Calculated properties

Co on the Al site at the Σ3 (112)[11̄0] symmetric tilt GB in L1_2 Al₃Sc, GB solute coverage = 0.61 atoms nm⁻² / r²SCAN (remark: not checked against measurements) / most-stable-site segregation energy, bulk Al₃Sc same-site reference, negative when bound -0.21 eV